Calculated properties

compound, symmetry, method, product of resistivity and electron mean free path along the least favourable axis [×10⁻¹⁶ Ω m²]
monoclinic intermetallic ZrCu4Al2, "P21/m, monoclinic", r2SCAN, 27.1